DFT results

With WC, we obtain for Al4 Ni1 Pt1 (space group P4/mmm) (remark: doubtful: it includes the strain energy of another functional's geometry) an excess enthalpy over a mechanical mixture of Fm$\bar{3}$m PtAl$_{2}$ and Fm$\bar{3}$m NiAl$_{2}$ of 5.931 meV per atom.